Simulation summary

[optB86b-vdW] monoclinic intermetallic Sc3Au2Al2Zn2 in Cm, monoclinic (remark: doubtful: it includes the strain energy of another functional's geometry): mixing enthalpy with respect to C2/m Sc3Au2Zn4 and C2/m Sc3Au2Al4 = -6.096 meV atom⁻¹
[r2SCAN] rhombohedral intermetallic Pd7Ag6 in R-3m, rhombohedral, V_Ag[0] (8-fold site), 52 atoms/cell: average nearest-neighbor outward relaxation at the defect site = -0.084 Å, largest displacement of a host atom = 0.268 Å
[PET-OMAD-S (machine-learned potential)] tetragonal scandium titanium nitride (Sc4TiN5) in I4/mmm, tetragonal: minimum optical phonon frequency ω_min at the Γ point (imaginary modes negative) = 167.1 cm-1
[r2SCAN+rVV10] tetragonal cobalt telluride (CoTe) in P4/nmm, tetragonal, Fe_Co, substitution level 1/16 (remark: doubtful): substitution energy = -0.90 eV
[PBEsol] tetragonal barium lanthanum oxide (BaLaO) in P4/nmm, tetragonal, V_O[0], vs. pure elements, 24 atoms/cell (remark: doubtful: it relaxed to a cell whose proportions differ from the given one's by over 8%): formation enthalpy = 6.10 eV
[r2SCAN+rVV10] CrTeSe4 in P2/m: net magnetization = 0.37 μB/atom
[PBEsol] H6Cu3ZnO6Cl2 in P-3m1, neutral H vacancy, 36-atom cell, from the pure elements: formation enthalpy = 1.87 eV
[HSE03] hexagonal AlHPRb in P63mc, hexagonal, (11-20) slab, thickness t = 9.9 Å: E_vac − E_CBM = 1.55 eV
[HSE06] tetragonal intermetallic MgZrSn in P4/nmm, tetragonal: electronic density of states near the Fermi level (within about 0.2 eV) = 0.372 states/eV per atom
[HSEsol] scheelite-type BaMoO4 in I41/a, Si substituting for O, 1 in 16: theoretical max. energy gap near EF = 2.501 eV, theoretical energy gap between occupied and unoccupied states = 1.777 eV [experiment: undoped BaMoO4 (scheelite, I41/a): optical gap 4.47 eV (powder, ball-milled 30 min at 850 rpm, crystallite size 27 nm, UV-Vis absorption)]
[LDA] wurtzite-kesterite Cu2S4SiZn, Sb_Si, substitution level 1/4: net spin magnetisation per cell = 0.908 μB, maximum local spin moment = 0.156 μB
[r2SCAN+D3(BJ)] KGeH3 in P21/m: hole effective mass (harmonic mean over directions) = 1.123 m0